Crystal  Symmetry  Case  Functional  Result
AuCd-type NbPt  -  -  DFT-PBEsol  density of states within about 0.4 eV of the Fermi energy 0.802 states/eV per atom
Ga2SnBi2  I4/mmm  -  PBEsol+D3  atomic volume 24.8 Å3/atom
YLuCr2O8  Pmma  periodic 2/2 multilayer  SevenNet-l3i5 (machine-learned potential)  atomic volume 13.3 Å3/atom
TaNbCo4  F-43m  periodic 1/1 multilayer  DFT-PBEsol  atomic volume 12.2 Å3/atom